[LAK on r2SCAN geometries] amorphous In-Ga-Zn oxide (In:Ga:Zn = 1:1:4), Zn atom (neighbours O at 1.96, 1.97, 1.97 and 1.98 Å; H at 2.09 Å; nearest metal Zn at 2.96 Å; 2.09 Å from the defect) at interstitial H (charge 0; as H on metal; nearest metals Zn at 1.8 Å, Zn at 2.1 Å, Ga at 2.4 Å, Zn at 2.4 Å and Zn at 2.9 Å) (remark: a learned potential made the glass; this form is never the stable one in HSE06): s-projected atomic spin population (PAW sphere) = -0.004 electrons, p component of the local spin magnetization in the PAW sphere = -0.004 electrons, atomic d spin population ρ_d within the PAW radius = 0.018 electrons
[DFT (LDA)] pair of identically oriented H-MoTe2 monolayers gliding over each other from AbA BcB to AbA CaC stacking, stacking listed bottom to top, anions in uppercase (remark: not checked against measurements; the LDA lacks long-range dispersion): interlayer E_bind = 13.69 meV Å⁻²
[rev-vdW-DF2] solid Al2(tmeda)(Me)6, crystal of discrete molecules packed in P21/c, 2 f.u. in the primitive cell (remark: this method missed its lab check on differences between like compounds; this functional's sublimation energies depend on the pseudopotentials): energy of sublimation in the static-lattice approximation = 140.5 kJ/mol, heat of sublimation at 298 K = 134.8 kJ/mol, static sublimation energy without molecular relaxation = 146.7 kJ/mol, energy change on relaxing an isolated molecule from its crystal geometry = -6.1 kJ/mol
[harmonic transition-state theory on optB88-vdW//rev-vdW-DF2] the reaction NH* + O* → OH* + N* on Si-terminated MnP-type RhSi(011) (axes b < a < c) (remark: the same calculation in rev-vdW-DF2 missed its lab check on barriers; a lower minimum lies just before the saddle): lg(k_f/s⁻¹) at 200 °C, site-normalised, unit coverages = 13.0, lg(k_f/s⁻¹) at 300 °C, site-normalised, unit coverages = 13.1, lg(k_f/s⁻¹) at 400 °C, site-normalised, unit coverages = 13.1
[RPBE//r2SCAN+rVV10] Cl-passivated Si(001)-(2×1) with rebonded SB step edges, reaction Si2H6(g) + Cl* → SiH3* + SiH3Cl(g) (exchange with a surface group; the two bonds swap partners) at a surface Si atom that is rebonded to a step, 4.73 nm² supercell (remark: not checked against measurements): adsorption energy before reaction (negative if bound) = 0.28 eV
[DFT (r2SCAN)] InGaZnO4 [P2/m], Mg on Zn's site next to interstitial H, Ga and Zn ordered in rows, charge +1, C1 symmetry, local vibrational mode: the 2nd highest of 3, a bend or wag of H across its bond to O: proportion of the vibrational mode's kinetic energy localised on the hydrogen of the defect = 0.89, fraction of the mode's kinetic energy on one O atom 0.97 Å from the defect H atom = 0.06
[rev-vdW-DF2//r2SCAN+rVV10] SiOCH, modeled as methylated amorphous SiO2 with 2.8 Si-CH3 and 1.4 OH per nm², reaction O-H* + SiH2(NEt2)2 → O-SiH2(NEt2)* + HNEt2 (SiH2(NEt2)2 = bis(diethylamino)silane), surface cell area 1.45 nm² (remark: r2SCAN+rVV10 missed its lab check on barriers; a higher saddle may lie on the way; one patch of a glass that a learned potential made; the slab may have a lower form): barrier height measured from the adsorbed state = 0.41 eV, transition-state energy relative to the separated reactants = -0.55 eV
[LC-ωPBE-D3(BJ)/SMD//B3LYP-D4] aqueous cleavage of the As-O bond of As(OH)2-OAs(OH)2 (a cluster model of the native oxide of a III-V compound of As) by acid hydrolysis with H3O⁺, 3 additional explicit water molecules, 1 M etchant, associative mechanism (remark: this method missed its lab check; in ωB97M-V/SMD it lies below a neighboring minimum, so is no barrier from that side; probably too high, as the hydronium must stay beside the bond): free energy of the As–O bond-forming transition state TS1 relative to the isolated reactants at 25 °C = 64.9 kJ/mol, G_rel of transition state 2 (H transfer and As–O bond rupture, 25 °C, zero at the isolated reactants) = 59.5 kJ/mol